First-principles data

compound & space group & theory & result \\
\hline
Ti$_{2}$AlC MAX phase & - & BLYP & DOS within ~0.2 eV of E$_{F}$ 0.367 states/eV per atom \\
hcp Zn & P63/mmc & LDA & DOS within ~0.2 eV of E$_{F}$ 0.186 states/eV per atom; mean carrier speed at the Fermi energy 14.91 10⁵ m/s \\